Relaxed structures from a DFT study of Ni substituting for Si at the coincidence interface of Si-terminated NiSi2(111) with O-terminated α-quartz SiO2(0001)

They can include metastable forms and reference structures, such as a clean host or a free molecule. Learned potentials proposed many of the starting structures, and made any amorphous part.

A periodic cell (Ni38O48Si93), relaxed in r2SCAN with the first 33 atoms held:
179
Lattice="9.52 3.2978 0 -7.616 6.5957 0 -0.1953 -0.3357 27.5296" pbc="T T T"
Si -4.753 6.442 22.61
Si -0.022 7.899 22.603
Si -1.244 3.285 22.786
Si 3.394 4.51 22.949
O 3.27 1.289 23.214
O 0.032 6.485 23.381
O -1.68 4.636 23.582
O -0.311 2.35 23.738
O 7.643 2.522 23.679
O -5.038 5.407 23.823
O 2.839 5.8 23.769
O 3.867 3.497 24.172
Si -0.934 5.776 24.534
Si 3.783 1.877 24.675
Si 0.15 2.378 25.323
Si 2.154 5.787 25.291
Si 0.15 8.963 25.319
Si -5.512 5.615 25.396
Si 5.957 5.669 25.535
Ni -1.815 7.686 25.906
Ni 2.075 1.288 26.141
Ni 4.016 4.518 26.146
Ni 0.282 4.607 26.116
Ni 2.062 7.893 26.2
Ni -1.741 1.216 26.251
Ni -3.65 4.499 26.314
Si 5.871 3.309 26.742
Si 0.188 0.184 26.756
Si 2.116 3.443 26.841
Si -1.652 3.479 26.819
Si -3.659 6.703 26.821
Si 3.953 6.721 26.774
Si 0.157 6.785 26.802
Si -1.553 8.13 0.725
Si 4.197 4.815 0.846
Si 0.421 4.882 0.849
Si -1.514 1.576 0.928
Si 2.29 1.59 0.858
Si 2.288 8.173 0.895
Si -3.374 4.903 0.963
Ni 6.101 3.724 1.642
Ni 4.22 7.037 1.631
Ni 0.392 0.476 1.694
Ni -1.472 3.774 1.72
Ni 2.304 3.774 1.728
Ni -3.433 7.093 1.709
Ni 0.366 7.084 1.674
Si 0.412 2.66 2.434
Si 4.2 2.669 2.443
Si 6.12 5.944 2.4
Si -5.329 5.954 2.412
Si -1.516 5.99 2.421
Si 2.289 5.985 2.39
Si 0.388 9.267 2.418
Si 0.381 0.46 4.008
Si -1.502 3.772 4.018
Si 2.308 3.765 4.018
Si 6.092 3.763 3.967
Si -3.431 7.072 4.003
Si 0.384 7.082 3.98
Si 4.206 7.061 3.965
Ni -1.524 5.985 4.743
Ni 2.302 5.995 4.72
Ni 6.101 5.964 4.738
Ni 0.401 2.646 4.759
Ni 4.21 2.664 4.784
Ni -5.329 5.941 4.762
Ni 0.371 9.275 4.756
Si 2.301 1.533 5.547
Si -1.532 1.583 5.539
Si -3.412 4.86 5.539
Si 0.41 4.881 5.458
Si 4.193 4.881 5.503
Si 2.277 8.166 5.546
Si -1.51 8.162 5.567
Si 4.189 2.618 7.121
Si 0.39 2.655 7.088
Si -1.467 5.988 7.086
Si 2.385 6.038 7.147
Si 0.352 9.275 7.105
Si -5.329 5.835 7.197
Si 6.016 6.031 7.177
Ni 0.449 4.873 7.659
Ni 2.284 1.521 7.832
Ni -1.548 1.607 7.818
Ni 4.175 4.769 7.753
Ni -3.315 4.918 7.813
Ni 2.182 8.205 7.824
Ni -1.498 8.149 7.896
Si 0.36 0.475 8.578
Si -1.395 3.843 8.623
Si 2.227 3.787 8.614
Si 6.082 3.769 8.598
Si -3.395 7.047 8.645
Si 0.406 6.948 8.72
Ni 4.185 7.069 8.822
Si 4.212 5.051 10.039
Si -1.523 1.488 10.146
Ni 0.401 4.917 10.143
Si 2.389 1.517 10.175
Si -3.594 4.72 10.161
Si 2.488 8.157 10.172
Si -1.478 8.174 10.293
Ni 0.468 0.508 10.822
Ni -1.66 3.67 10.811
Ni 2.443 3.704 10.82
Ni 6.011 3.81 10.855
Ni -3.337 6.921 10.916
Ni 0.508 7.297 10.97
Si 0.396 2.824 11.39
Ni 4.181 7.054 11.435
Si 2.131 5.839 11.478
Si -1.258 5.884 11.517
Si 4.196 2.526 11.597
Si 8.001 2.842 11.749
Si -5.314 6.017 11.717
Si 6.171 5.897 11.79
Ni 4.099 4.786 12.456
Si -1.283 3.034 13.083
Si 4.028 6.658 13.687
Si 8.107 4.075 13.81
Si -0.901 5.259 13.804
Si 3.749 3.126 13.903
O 2.863 7.526 14.453
O -0.141 0.11 14.596
O 2.268 3.034 14.597
O 0.559 5.111 14.561
O 4.658 2.045 14.719
O -1.799 6.225 14.738
O 5.275 6.587 14.761
O 6.85 4.26 14.873
Si 2.177 8.657 15.403
Si 1.332 4.017 15.492
Si 6.062 5.464 15.65
Si -2.584 7.334 15.603
O 0.814 8.078 16.046
O -3.895 6.586 16.153
O 0.265 3.074 16.28
O -2.383 3.039 16.483
O 2.297 4.825 16.517
O 4.963 4.697 16.552
O -6.347 5.782 16.591
O -1.678 7.84 16.838
Si -1.001 3.213 17.3
Si -4.948 6.159 17.288
Si -0.173 8.169 17.322
Si 3.618 4.664 17.451
O -0.876 4.686 17.939
O 7.463 3.027 18.027
O -4.452 4.859 18.129
O 3.554 3.242 18.2
O 2.448 0.814 18.278
O 0.288 7.045 18.384
O -1.004 2.101 18.462
O 3.68 5.889 18.485
Si 3.011 2.048 19.145
Si -0.313 5.711 19.059
Si 7.889 4.087 19.174
Si 4.306 7.195 19.196
O 3.087 8.027 19.824
O 0.905 5.062 19.91
O 1.75 2.571 20.003
O -1.59 6.109 19.953
O -0.468 0.192 20.097
O 4.254 1.553 20.053
O 6.593 4.444 20.091
O -4.174 3.426 20.339
Si 1.119 3.772 20.875
Si -2.464 7.086 20.881
Si 2.308 8.977 20.857
Si 5.879 5.437 21.164
O -0.363 3.476 21.442
O -3.473 6.087 21.68
O -6.122 6.474 21.75
O 1.287 8.028 21.678
O -1.426 7.957 21.783
O 4.618 4.759 21.93
O 2.134 3.994 22.1
O -2.604 2.561 22.32

A periodic cell (Ni38O48Si93), relaxed in r2SCAN with the first 33 atoms held:
179
Lattice="9.52 3.2978 0 -7.616 6.5957 0 -0.1953 -0.3357 27.5296" pbc="T T T"
Si -4.753 6.442 22.61
Si -0.022 7.899 22.603
Si -1.244 3.285 22.786
Si 3.394 4.51 22.949
O 3.27 1.289 23.214
O 0.032 6.485 23.381
O -1.68 4.636 23.582
O -0.311 2.35 23.738
O 7.643 2.522 23.679
O -5.038 5.407 23.823
O 2.839 5.8 23.769
O 3.867 3.497 24.172
Si -0.934 5.776 24.534
Si 3.783 1.877 24.675
Si 0.15 2.378 25.323
Si 2.154 5.787 25.291
Si 0.15 8.963 25.319
Si -5.512 5.615 25.396
Si 5.957 5.669 25.535
Ni -1.815 7.686 25.906
Ni 2.075 1.288 26.141
Ni 4.016 4.518 26.146
Ni 0.282 4.607 26.116
Ni 2.062 7.893 26.2
Ni -1.741 1.216 26.251
Ni -3.65 4.499 26.314
Si 5.871 3.309 26.742
Si 0.188 0.184 26.756
Si 2.116 3.443 26.841
Si -1.652 3.479 26.819
Si -3.659 6.703 26.821
Si 3.953 6.721 26.774
Si 0.157 6.785 26.802
Si -1.547 8.13 0.729
Si 4.195 4.819 0.847
Si 0.419 4.883 0.848
Si -1.509 1.574 0.928
Si 2.302 1.592 0.86
Si 2.291 8.179 0.898
Si -3.373 4.898 0.966
Ni 6.103 3.729 1.642
Ni 4.214 7.035 1.64
Ni 0.405 0.49 1.697
Ni -1.47 3.766 1.717
Ni 2.298 3.779 1.723
Ni -3.421 7.088 1.716
Ni 0.373 7.081 1.678
Si 4.197 2.674 2.427
Si 6.121 5.949 2.406
Si -5.323 5.954 2.415
Si -1.504 5.977 2.425
Si 2.289 5.981 2.413
Si 0.399 9.27 2.401
Si 0.415 2.669 2.456
Si 0.403 0.477 4.013
Si -1.493 3.768 4.018
Si 2.302 3.774 4.016
Si 6.098 3.77 3.966
Si -3.416 7.061 4.01
Si 0.4 7.076 3.985
Si 4.203 7.059 3.976
Ni -1.499 5.961 4.747
Ni 6.103 5.974 4.749
Ni 0.395 9.281 4.722
Ni 0.408 2.668 4.801
Ni 4.199 2.671 4.751
Ni -5.319 5.939 4.764
Ni 2.303 5.985 4.761
Si -1.532 1.58 5.537
Si 4.203 4.872 5.515
Si -1.502 8.165 5.494
Si 2.288 8.17 5.549
Si 2.315 1.527 5.551
Si -3.405 4.868 5.559
Si 0.421 4.891 5.553
Si 4.197 2.614 7.082
Si 0.404 2.659 7.122
Si -1.46 5.982 7.086
Si 0.37 9.284 7.066
Si -5.313 5.84 7.219
Si 2.386 6.032 7.192
Si 6.016 6.028 7.185
Ni -1.499 8.161 7.734
Ni 2.31 1.506 7.835
Ni -1.544 1.582 7.817
Ni 4.215 4.755 7.767
Ni -3.308 4.942 7.842
Ni 0.44 4.891 7.844
Ni 2.187 8.204 7.824
Si 0.371 0.462 8.585
Si 2.324 3.727 8.566
Si -1.482 3.777 8.561
Si 6.095 3.664 8.662
Si 0.312 7.137 8.729
Si -3.288 7.108 8.751
Ni 4.201 7.074 8.825
Si -1.507 1.539 10.14
Si 4.161 5.089 10.051
Si 2.321 1.51 10.179
Si -3.537 4.76 10.195
Si 0.421 4.905 10.181
Si 2.503 8.073 10.185
Ni -1.49 8.177 10.277
Ni 0.395 0.426 10.827
Ni 2.329 3.747 10.801
Ni -1.469 3.774 10.784
Ni 6.011 3.982 10.868
Ni -3.503 6.923 11.016
Ni 0.588 7.091 10.976
Si 4.294 2.555 11.434
Si 0.437 2.637 11.54
Ni 4.255 7.067 11.461
Si 7.85 2.743 11.636
Si -1.409 6.079 11.572
Si -3.285 2.704 11.746
Si 2.238 5.872 11.714
Si -5.393 6.006 11.756
Ni 4.079 4.74 12.453
Si -1.324 3.045 13.088
Si 8.041 4 13.719
Si 4.047 6.663 13.683
Si -0.914 5.267 13.795
Si 3.74 3.073 13.854
O -0.191 0.063 14.511
O 0.564 5.079 14.517
O 2.88 7.514 14.469
O 4.65 1.965 14.622
O 2.272 2.993 14.577
O 6.818 4.219 14.822
O -1.785 6.162 14.821
O 5.28 6.551 14.763
Si 2.153 8.656 15.375
Si 1.334 3.993 15.46
Si 6.062 5.415 15.636
Si -2.597 7.314 15.598
O 0.798 8.068 16.03
O -3.921 6.6 16.157
O 0.269 3.062 16.264
O -2.372 2.977 16.465
O 4.966 4.653 16.546
O 2.305 4.804 16.477
O -6.389 5.837 16.559
O -1.707 7.888 16.813
Si -0.997 3.188 17.285
Si -4.985 6.158 17.276
Si -0.192 8.17 17.303
Si 3.611 4.635 17.431
O -0.897 4.665 17.923
O 7.466 3.022 18.02
O -4.501 4.831 18.083
O 3.529 3.213 18.178
O 2.429 0.785 18.303
O 0.254 7.029 18.353
O -0.988 2.088 18.46
O 3.665 5.858 18.469
Si -0.333 5.695 19.04
Si 3.001 2.032 19.147
Si 7.896 4.077 19.17
Si 4.289 7.169 19.174
O 3.078 7.998 19.822
O 0.892 5.053 19.888
O -1.604 6.097 19.941
O 4.253 1.55 20.05
O 1.748 2.567 20.009
O -0.462 0.175 20.089
O 6.602 4.434 20.091
O -4.174 3.409 20.306
Si 1.116 3.775 20.869
Si -2.465 7.08 20.876
Si 2.312 8.962 20.853
Si 5.88 5.433 21.154
O -0.362 3.48 21.443
O -3.471 6.086 21.683
O -6.115 6.463 21.739
O 1.291 8.024 21.683
O -1.421 7.951 21.772
O 4.62 4.762 21.93
O 2.135 4.006 22.09
O -2.605 2.569 22.309

A periodic cell (Ni38O48Si93), relaxed in r2SCAN with the first 33 atoms held:
179
Lattice="9.52 3.2978 0 -7.616 6.5957 0 -0.1953 -0.3357 27.5296" pbc="T T T"
Si -4.753 6.442 22.61
Si -0.022 7.899 22.603
Si -1.244 3.285 22.786
Si 3.394 4.51 22.949
O 3.27 1.289 23.214
O 0.032 6.485 23.381
O -1.68 4.636 23.582
O -0.311 2.35 23.738
O 7.643 2.522 23.679
O -5.038 5.407 23.823
O 2.839 5.8 23.769
O 3.867 3.497 24.172
Si -0.934 5.776 24.534
Si 3.783 1.877 24.675
Si 0.15 2.378 25.323
Si 2.154 5.787 25.291
Si 0.15 8.963 25.319
Si -5.512 5.615 25.396
Si 5.957 5.669 25.535
Ni -1.815 7.686 25.906
Ni 2.075 1.288 26.141
Ni 4.016 4.518 26.146
Ni 0.282 4.607 26.116
Ni 2.062 7.893 26.2
Ni -1.741 1.216 26.251
Ni -3.65 4.499 26.314
Si 5.871 3.309 26.742
Si 0.188 0.184 26.756
Si 2.116 3.443 26.841
Si -1.652 3.479 26.819
Si -3.659 6.703 26.821
Si 3.953 6.721 26.774
Si 0.157 6.785 26.802
Si -1.547 8.124 0.724
Si 4.197 4.812 0.846
Si 0.424 4.877 0.849
Si -1.513 1.573 0.926
Si 2.296 1.586 0.86
Si 2.293 8.177 0.895
Si -3.372 4.896 0.964
Ni 6.102 3.717 1.636
Ni 4.217 7.031 1.64
Ni 0.393 0.484 1.7
Ni -1.469 3.768 1.719
Ni 2.306 3.768 1.731
Ni -3.42 7.086 1.712
Ni 0.375 7.078 1.669
Si 4.203 2.665 2.439
Si 6.124 5.937 2.391
Si -5.325 5.955 2.4
Si -1.502 5.982 2.421
Si 2.288 5.976 2.4
Si 0.392 9.262 2.406
Si 0.415 2.664 2.452
Si 0.387 0.472 4.01
Si -1.489 3.769 4.016
Si 2.312 3.756 4.022
Si 6.097 3.752 3.958
Si 4.203 7.05 3.969
Si -3.416 7.06 4.003
Si 0.402 7.071 3.975
Ni -5.327 5.942 4.741
Ni -1.49 5.976 4.746
Ni 2.302 5.972 4.741
Ni 6.109 5.951 4.725
Ni 0.38 9.266 4.739
Ni 0.409 2.664 4.79
Ni 4.215 2.653 4.781
Si 2.306 1.524 5.547
Si -1.523 1.575 5.528
Si -3.405 4.857 5.485
Si 0.42 4.88 5.539
Si 4.206 4.865 5.492
Si 2.29 8.16 5.515
Si -1.503 8.152 5.56
Si 0.385 2.65 7.119
Si 4.2 2.577 7.12
Si -1.476 5.964 7.086
Si 0.351 9.26 7.077
Si -5.329 5.831 7.189
Si 2.389 6.01 7.156
Si 6.01 6 7.162
Ni 4.194 4.74 7.743
Ni -3.343 4.89 7.705
Ni 2.296 1.499 7.829
Ni -1.541 1.564 7.806
Ni 0.422 4.867 7.822
Ni 2.19 8.189 7.78
Ni -1.513 8.122 7.891
Si 0.383 0.439 8.568
Si 2.312 3.723 8.561
Si -1.575 3.787 8.608
Si 6.093 3.751 8.589
Si 0.406 7.058 8.648
Si -3.407 6.928 8.723
Ni 4.171 7.032 8.801
Si -1.388 1.488 10.137
Si 4.242 5.066 10.058
Si 2.392 1.593 10.17
Ni -3.343 4.862 10.236
Si 0.47 4.929 10.157
Si 2.519 8.063 10.151
Si -1.404 8.242 10.28
Ni 0.547 0.398 10.817
Ni -1.273 3.669 10.793
Ni 2.357 3.829 10.802
Ni 6.105 3.897 10.831
Ni 0.499 7.15 10.922
Ni -3.302 7.19 10.968
Si -5.112 5.905 11.432
Si 4.247 2.699 11.534
Si -3.228 2.795 11.517
Ni 4.244 7.01 11.465
Si 0.545 2.602 11.61
Si -1.446 5.908 11.564
Si 8.052 2.796 11.716
Si 2.213 5.939 11.721
Ni 4.053 4.758 12.505
Si -1.311 3.007 13.065
Si 4.063 6.717 13.677
Si 8.072 4.045 13.777
Si -0.946 5.225 13.807
Si 3.768 3.173 13.993
O 0.535 5.085 14.538
O 2.904 7.565 14.476
O -0.167 0.119 14.588
O 4.65 1.98 14.651
O 2.294 3.039 14.683
O 5.317 6.596 14.733
O 6.812 4.233 14.843
O -1.822 6.154 14.801
Si 2.166 8.679 15.405
Si 1.295 4.023 15.514
Si 6.039 5.439 15.629
Si -2.605 7.307 15.604
O 0.8 8.076 16.026
O -3.934 6.605 16.165
O 0.224 3.069 16.278
O -2.419 2.975 16.514
O 4.885 4.679 16.475
O 2.224 4.85 16.559
O -6.39 5.818 16.616
O -1.701 7.863 16.817
Si -1.031 3.193 17.312
Si -4.977 6.162 17.303
Si -0.189 8.168 17.301
Si 3.58 4.657 17.44
O -0.916 4.671 17.944
O 7.453 3.023 18.015
O -4.473 4.844 18.111
O 3.533 3.222 18.168
O 2.439 0.794 18.32
O 0.266 7.031 18.351
O -1.003 2.09 18.482
O 3.702 5.862 18.487
Si -0.336 5.707 19.046
Si 3.004 2.05 19.151
Si 7.892 4.066 19.175
Si 4.317 7.175 19.195
O 3.099 7.99 19.844
O 0.887 5.069 19.899
O -1.606 6.125 19.938
O 1.745 2.587 20.001
O -0.456 0.158 20.074
O 4.253 1.579 20.063
O 6.602 4.412 20.106
O -4.143 3.409 20.32
Si 1.112 3.785 20.872
Si -2.469 7.098 20.88
Si 2.317 8.958 20.858
Si 5.888 5.422 21.164
O -0.366 3.482 21.441
O -3.476 6.093 21.674
O -6.12 6.47 21.745
O 1.289 8.021 21.681
O -1.425 7.959 21.782
O 4.618 4.761 21.928
O 2.132 4.007 22.094
O -2.6 2.554 22.32

A periodic cell (Ni38O48Si93), relaxed in r2SCAN with the first 33 atoms held:
179
Lattice="9.52 3.2978 0 -7.616 6.5957 0 -0.1953 -0.3357 27.5296" pbc="T T T"
Si -4.753 6.442 22.61
Si -0.022 7.899 22.603
Si -1.244 3.285 22.786
Si 3.394 4.51 22.949
O 3.27 1.289 23.214
O 0.032 6.485 23.381
O -1.68 4.636 23.582
O -0.311 2.35 23.738
O 7.643 2.522 23.679
O -5.038 5.407 23.823
O 2.839 5.8 23.769
O 3.867 3.497 24.172
Si -0.934 5.776 24.534
Si 3.783 1.877 24.675
Si 0.15 2.378 25.323
Si 2.154 5.787 25.291
Si 0.15 8.963 25.319
Si -5.512 5.615 25.396
Si 5.957 5.669 25.535
Ni -1.815 7.686 25.906
Ni 2.075 1.288 26.141
Ni 4.016 4.518 26.146
Ni 0.282 4.607 26.116
Ni 2.062 7.893 26.2
Ni -1.741 1.216 26.251
Ni -3.65 4.499 26.314
Si 5.871 3.309 26.742
Si 0.188 0.184 26.756
Si 2.116 3.443 26.841
Si -1.652 3.479 26.819
Si -3.659 6.703 26.821
Si 3.953 6.721 26.774
Si 0.157 6.785 26.802
Si -1.552 8.124 0.725
Si 4.192 4.813 0.847
Si -1.518 1.573 0.928
Si 2.293 1.586 0.862
Si 0.42 4.877 0.85
Si 2.284 8.176 0.898
Si -3.378 4.897 0.967
Ni 6.096 3.716 1.639
Ni 4.208 7.033 1.641
Ni 0.389 0.485 1.704
Ni -1.474 3.768 1.723
Ni 2.302 3.769 1.732
Ni -3.425 7.087 1.718
Ni 0.367 7.077 1.678
Si 4.197 2.665 2.447
Si 6.116 5.937 2.394
Si -5.33 5.955 2.409
Si -1.51 5.98 2.433
Si 2.282 5.975 2.409
Si 0.387 9.262 2.412
Si 0.411 2.666 2.455
Si 0.383 0.47 4.018
Si 6.088 3.749 3.962
Si -1.499 3.768 4.022
Si 2.303 3.758 4.024
Si -3.423 7.06 4.011
Si 0.388 7.069 3.986
Si 4.194 7.051 3.973
Ni 6.095 5.949 4.725
Ni 0.373 9.265 4.748
Ni 0.402 2.665 4.798
Ni 4.203 2.654 4.791
Ni -5.33 5.94 4.755
Ni -1.508 5.97 4.767
Ni 2.291 5.974 4.754
Si -1.536 1.575 5.528
Si -3.418 4.847 5.513
Si 4.192 4.867 5.51
Si 2.282 8.159 5.531
Si 2.3 1.522 5.559
Si 0.412 4.882 5.551
Si -1.51 8.157 5.562
Si 4.196 2.598 7.125
Si 0.404 2.655 7.124
Si -1.479 5.98 7.105
Si 6.005 5.995 7.147
Si 0.357 9.27 7.094
Si -5.323 5.84 7.192
Si 2.379 6.018 7.178
Ni -1.542 1.578 7.804
Ni 4.187 4.751 7.76
Ni -3.333 4.884 7.775
Ni 0.425 4.878 7.84
Ni 2.202 8.203 7.798
Ni 2.292 1.507 7.851
Ni -1.505 8.147 7.888
Si 0.38 0.456 8.595
Si 2.308 3.719 8.611
Si -1.502 3.765 8.561
Si 6.083 3.753 8.614
Si -3.403 7.022 8.641
Si 0.394 7.085 8.667
Ni 4.183 7.031 8.839
Si -1.462 1.517 10.136
Si -3.55 4.711 10.142
Si 4.166 4.998 10.083
Si 0.36 4.936 10.184
Si 2.486 8.101 10.171
Si 2.439 1.578 10.301
Si -1.552 8.218 10.387
Ni 0.478 0.449 10.831
Ni -1.508 3.73 10.795
Ni 2.21 3.872 10.849
Ni 6.106 3.897 10.844
Ni -3.357 6.866 10.877
Ni 0.469 7.181 10.928
Ni 4.159 2.616 11.442
Ni 4.246 7.094 11.448
Si 0.429 2.64 11.561
Si 8.014 2.806 11.716
Si -5.289 6.019 11.714
Si -1.397 5.965 11.665
Si 2.201 5.979 11.701
Si 6.203 5.951 11.767
Ni 4.081 4.857 12.425
Si -1.339 3.037 13.095
Si 3.707 2.962 13.62
Si 4.045 6.661 13.725
Si 8.077 4.036 13.777
Si -0.908 5.219 13.868
O 4.622 1.899 14.485
O 2.288 2.984 14.472
O 0.584 5.064 14.545
O 2.903 7.577 14.47
O -0.149 0.129 14.577
O 6.822 4.215 14.837
O 5.278 6.559 14.808
O -1.79 6.118 14.872
Si 1.407 3.959 15.427
Si 2.171 8.689 15.406
Si -2.619 7.328 15.548
Si 6.1 5.431 15.658
O 0.799 8.091 16.012
O -3.938 6.633 16.154
O 0.362 3.046 16.285
O -2.284 3 16.41
O 2.407 4.778 16.409
O 5.063 4.683 16.635
O -6.389 5.833 16.614
O -1.724 7.958 16.738
Si -0.932 3.184 17.272
Si -4.97 6.173 17.295
Si -0.215 8.195 17.268
Si 3.659 4.643 17.434
O -0.855 4.656 17.92
O 7.462 3.034 18.008
O -4.478 4.844 18.095
O 3.555 3.229 18.193
O 2.446 0.799 18.323
O 0.214 7.045 18.316
O -0.974 2.084 18.446
O 3.643 5.882 18.458
Si -0.341 5.713 19.03
Si 3.004 2.056 19.158
Si 7.899 4.082 19.161
Si 4.289 7.179 19.172
O 3.082 8.012 19.821
O 0.878 5.101 19.911
O -1.63 6.111 19.91
O 1.737 2.607 19.989
O -0.467 0.178 20.087
O 4.239 1.574 20.082
O 6.606 4.444 20.083
O -4.184 3.407 20.308
Si 1.109 3.805 20.867
Si -2.472 7.085 20.874
Si 2.311 8.97 20.853
Si 5.88 5.433 21.152
O -0.364 3.491 21.444
O -3.472 6.084 21.683
O -6.117 6.471 21.742
O 1.292 8.029 21.684
O -1.417 7.943 21.77
O 4.624 4.758 21.932
O 2.133 4.013 22.09
O -2.605 2.569 22.307

A periodic cell (Ni38O48Si93), relaxed in r2SCAN with the first 33 atoms held:
179
Lattice="9.52 3.2978 0 -7.616 6.5957 0 -0.1953 -0.3357 27.5296" pbc="T T T"
Si -4.753 6.442 22.61
Si -0.022 7.899 22.603
Si -1.244 3.285 22.786
Si 3.394 4.51 22.949
O 3.27 1.289 23.214
O 0.032 6.485 23.381
O -1.68 4.636 23.582
O -0.311 2.35 23.738
O 7.643 2.522 23.679
O -5.038 5.407 23.823
O 2.839 5.8 23.769
O 3.867 3.497 24.172
Si -0.934 5.776 24.534
Si 3.783 1.877 24.675
Si 0.15 2.378 25.323
Si 2.154 5.787 25.291
Si 0.15 8.963 25.319
Si -5.512 5.615 25.396
Si 5.957 5.669 25.535
Ni -1.815 7.686 25.906
Ni 2.075 1.288 26.141
Ni 4.016 4.518 26.146
Ni 0.282 4.607 26.116
Ni 2.062 7.893 26.2
Ni -1.741 1.216 26.251
Ni -3.65 4.499 26.314
Si 5.871 3.309 26.742
Si 0.188 0.184 26.756
Si 2.116 3.443 26.841
Si -1.652 3.479 26.819
Si -3.659 6.703 26.821
Si 3.953 6.721 26.774
Si 0.157 6.785 26.802
Si -1.54 8.126 0.725
Si 4.203 4.812 0.844
Si 0.426 4.881 0.847
Si -1.502 1.574 0.927
Si 2.307 1.586 0.861
Si 2.298 8.175 0.897
Si -3.367 4.894 0.965
Ni 6.112 3.723 1.637
Ni 4.222 7.026 1.638
Ni 0.408 0.484 1.702
Ni -1.463 3.768 1.72
Ni 2.309 3.773 1.722
Ni -3.411 7.083 1.716
Ni 0.38 7.079 1.679
Si 4.208 2.668 2.425
Si -5.315 5.946 2.406
Si 6.132 5.942 2.402
Si -1.494 5.977 2.435
Si 2.295 5.976 2.411
Si 0.403 9.264 2.408
Si 0.423 2.667 2.45
Si 0.411 0.469 4.013
Si -1.48 3.769 4.02
Si 2.316 3.767 4.012
Si 6.112 3.759 3.959
Si 4.215 7.045 3.969
Si -3.398 7.056 4.007
Si 0.41 7.073 3.983
Ni -5.303 5.925 4.749
Ni 6.119 5.958 4.744
Ni 0.401 9.274 4.74
Ni 0.42 2.667 4.791
Ni 4.217 2.664 4.754
Ni -1.48 5.966 4.771
Ni 2.309 5.978 4.759
Si 2.323 1.518 5.518
Si -1.51 1.579 5.533
Si -3.391 4.853 5.541
Si 4.213 4.869 5.507
Si -1.493 8.165 5.518
Si 2.303 8.162 5.536
Si 0.44 4.877 5.563
Si 4.21 2.617 7.077
Si 0.431 2.651 7.115
Si -1.426 5.974 7.103
Si 0.39 9.277 7.076
Si -5.291 5.805 7.191
Si 2.412 6.021 7.181
Si 6.045 6.013 7.17
Ni 2.321 1.479 7.787
Ni -1.5 1.581 7.815
Ni 4.217 4.763 7.763
Ni -3.274 4.903 7.821
Ni -1.493 8.168 7.816
Ni 2.221 8.198 7.811
Ni 0.477 4.865 7.868
Si 0.403 0.438 8.598
Si 2.351 3.694 8.576
Si -1.438 3.766 8.583
Si 6.111 3.777 8.583
Si -3.365 7.046 8.621
Si 0.408 7.075 8.617
Ni 4.228 7.078 8.844
Si -1.452 1.502 10.147
Si 2.364 1.481 10.129
Si 4.106 5.087 10.091
Si -3.456 4.744 10.193
Si 2.499 8 10.239
Si -1.49 8.227 10.203
Si 0.516 4.968 10.286
Ni 0.478 0.402 10.845
Ni 2.356 3.63 10.807
Ni -1.423 3.715 10.806
Ni 6.057 3.851 10.819
Ni -3.341 6.993 10.901
Ni 0.381 7.25 10.856
Ni 2.331 5.951 11.338
Si 4.226 2.579 11.528
Ni 4.386 7.098 11.464
Si 0.489 2.603 11.587
Si -1.376 5.962 11.616
Si 7.992 2.805 11.737
Si -5.254 6.013 11.713
Si -3.235 2.616 11.773
Ni 4.234 4.695 12.429
Si -1.28 3.037 13.114
Si 3.974 6.639 13.625
Si 8.085 4.04 13.804
Si -0.904 5.253 13.846
Si 3.794 3.2 13.972
O 2.817 7.502 14.422
O -0.161 0.094 14.602
O 4.646 1.973 14.627
O 0.568 5.121 14.571
O 2.325 3.086 14.679
O 5.21 6.545 14.732
O -1.809 6.164 14.821
O 6.827 4.244 14.864
Si 2.151 8.627 15.392
Si 1.318 4.04 15.531
Si 6.013 5.444 15.625
Si -2.613 7.319 15.603
O 0.779 8.063 16.035
O -3.94 6.602 16.152
O 0.227 3.08 16.264
O -2.434 3.015 16.472
O 4.906 4.656 16.512
O 2.238 4.853 16.594
O -6.369 5.736 16.584
O -1.723 7.879 16.824
Si -1.046 3.202 17.283
Si -4.981 6.148 17.287
Si -0.207 8.165 17.311
Si 3.595 4.653 17.468
O -0.927 4.675 17.927
O 7.448 3.016 18.027
O -4.457 4.859 18.131
O 3.532 3.223 18.202
O 2.407 0.8 18.279
O -1.025 2.091 18.446
O 0.245 7.028 18.362
O 3.721 5.868 18.503
Si -0.336 5.688 19.045
Si 2.995 2.025 19.147
Si 7.884 4.076 19.17
Si 4.32 7.19 19.206
O 3.09 8.007 19.832
O 0.898 5.034 19.872
O 4.25 1.523 20.035
O 1.748 2.549 20.023
O -1.59 6.083 19.968
O -0.461 0.182 20.079
O 6.595 4.434 20.098
O -4.153 3.431 20.346
Si 1.116 3.767 20.869
Si -2.463 7.074 20.882
Si 2.31 8.972 20.853
Si 5.884 5.432 21.168
O -0.364 3.48 21.442
O -3.472 6.082 21.687
O -6.119 6.472 21.743
O 1.286 8.031 21.676
O -1.426 7.954 21.777
O 4.619 4.759 21.93
O 2.134 4.009 22.089
O -2.599 2.551 22.325
